DFT results

Calculations on LiYbSe2 (R-3m) (fixed LiYbS2 cell) with BEEF-vdW yield a stiffness matrix element C13 of 52.04 GPa, a stiffness matrix element C33 of 124.5 GPa, a stiffness matrix element C44 of 44.13 GPa, a VRH Poisson's ratio of 0.266, a v_L (polycrystal) of 4.420 km/s and a polycrystalline transverse sound velocity of 2.496 km/s.